Simulation summary

When an F atom (bonded to B, and to Zr of the surface; one of 2 alike) of intact adsorbed BF3 on bare m-ZrO2(-111) surface (coverage 0.75 per nm²) is calculated with PBEsol ΔSCF on r2SCAN+rVV10 geometries (remark: not checked against measurements), the F 1s binding energy shift relative to F bonded to B in gas-phase BF3 is -3.65 eV.
We ran r2SCAN ΔSCF on r2SCAN+rVV10 geometries on an F atom (bonded to C; F-C 1.38 Å; one of 2 alike) of intact adsorbed hexafluorobutadiene on clean (0001) face of Al2O3 in the alpha phase (coverage 0.73 per nm²) (remark: not checked against measurements) and found that its F 1s CLS relative to the F atom bonded to C in gas-phase C4F6, d(F–C) 1.31 Å is -3.69 eV, its initial-state part of the F 1s shift (relative to F bonded to C in gaseous C4F6, F-C 1.31 Å) is -2.69 eV and its final-state (screening) part of the F 1s shift (relative to F bonded to C in gaseous C4F6, F-C 1.31 Å) is -1.00 eV.
When an F atom (in C4F5; bonded to C; F-C 1.31 Å; one of 2 alike) of reacted hexafluorobutadiene (split into F (on Hf) and C4F5 (on O)) on hydroxylated monoclinic HfO2(-111), with 2.3 terminal OH, 2.3 bridging OH and 2.3 H2O per nm² (coverage 0.76 per nm²) is calculated with PBEsol ΔSCF on r2SCAN+rVV10 geometries (remark: not checked against measurements; other products may be lower), the F 1s CLS relative to the F atom bonded to C in gas-phase C4F6, d(F–C) 1.31 Å is -1.78 eV.